Formula  System  Method  B-O Wiberg bond order (bond to the leaving group)  Partial charge on the central B from IAO population analysis [e]  Leaving-oxygen IAO charge [e]
intermediate in the aqueous cleavage of the B-O bond of B(OH)F-OSi(OH)3 (a cluster model of borosilicate glass) by H3PO4 with H3O⁺  3 further explicit waters, etchant at 1 mol/L, its parts already together, associative path; at this point: adduct  ωB97M-V/SMD//B3LYP-D4  0.74  0.95  -0.89
second intermediate in the aqueous cleavage of the B-O bond of B(OH)2-OSi(OH)3 (a cluster model of borosilicate glass) by acid hydrolysis with H3O⁺  6 further explicit waters, etchant at 1 mol/L, associative path; at this point: adduct  ωB97M-V/SMD//B3LYP-D4  0.59  0.91  -0.76